DFT results

Calculations on HfTa3Ga2 (Fmm2, no. 42) with r2SCAN yield an elastic constant (C11) of 337 GPa, an elastic constant (C12) of 98.8 GPa, an elastic constant (C13) of 114 GPa, an elastic constant (C22) of 341 GPa, an elastic constant (C23) of 105 GPa and an elastic constant (C33) of 329 GPa. Calculations on MnPdRuO6 (C2/c, no. 15) with r2SCAN+U yield an elastic constant (C46) of -16.4 GPa. With r2SCAN, we obtain for La2WN4 (Fddd, no. 70) an elastic constant (C44) of 13.7 GPa, an elastic constant (C55) of 35.3 GPa and an elastic constant (C66) of 24.4 GPa. With r2SCAN, we obtain for FeNi2 (C2/m, no. 12) an elastic constant (C46) of 16.3 GPa. With r2SCAN+U, we obtain for BiMnO(PO4) (P-1, no. 2) an elastic constant (C11) of 111 GPa, an elastic constant (C12) of 43.9 GPa, an elastic constant (C13) of 45.6 GPa, an elastic constant (C22) of 129 GPa, an elastic constant (C23) of 44.8 GPa and an elastic constant (C33) of 145 GPa. Calculations on Gd3CuSnS7 (P63, no. 173) with r2SCAN yield an elastic constant (C11) of 113 GPa, an elastic constant (C12) of 38.0 GPa, an elastic constant (C13) of 48.5 GPa, an elastic constant (C33) of 70.6 GPa and an elastic constant (C44) of 32.1 GPa. With r2SCAN, we obtain for Er2ZrS5 (Pnma) an elastic constant (C11) of 136 GPa, an elastic constant (C12) of 69.9 GPa, an elastic constant (C13) of 60.2 GPa, an elastic constant (C22) of 175 GPa, an elastic constant (C23) of 57.7 GPa and an elastic constant (C33) of 158 GPa. Calculations on Sr2CaRh4Sn3 (P-4m2) with r2SCAN yield an elastic constant (C11) of 120 GPa, an elastic constant (C12) of 61.5 GPa, an elastic constant (C13) of 73.8 GPa, an elastic constant (C33) of 122 GPa, an elastic constant (C44) of 23.8 GPa and an elastic constant (C66) of 46.8 GPa.